Simulation summary

Formula & Symmetry & Case & Functional & Remark & G$_{ball}$/W [G₀/nm] & Ballistic conductance per unit area [×10¹⁵ S/m²] & Ballistic conductance per unit area normalised by its bulk value & Conductivity relative to bulk at the same constant relaxation time & Ballistic conductance ratio G/G$_{clean}$ (same crystallographic direction) \\
\hline
copper & Fm$\bar{3}$m & free-standing 0.72 nm thick (100) film, 4 layers of atoms, upper face decorated with ordered chlorine adatoms (7.8 nm⁻²), J ∥ [001], T = 300 K & r²SCAN & not checked against measurements & 6.91 & 0.749 & 0.676 & 0.460 & 0.667 \\